r²SCAN predicts that Cu$_{3}$Cl$_{4}$ in P2$_{1}$/c, no. 14 has a formation energy of -0.66 eV atom⁻¹.

GGA-PBE predicts that BaPbV2O6 in Fm-3m has a formation energy of -2.26 eV atom⁻¹.